{"formula": "CsRb3H2Br2", "sg": "I4/mmm", "xc": "PBE", "reciprocal of the direction-averaged inverse hole effective mass [m_e]": 1.563, "Hill shear modulus [GPa]": 6.47, "VRH-averaged elastic modulus E [GPa]": 16.28, "single-crystal elastic constant C11 [GPa]": 25.33, "single-crystal elastic constant C12 [GPa]": 4.56}
{"formula": "Hf3Zr3CN5", "sg": "P2/m", "xc": "PBEsol", "DOS near EF (about ±0.4 eV) [states/eV per atom]": 0.293}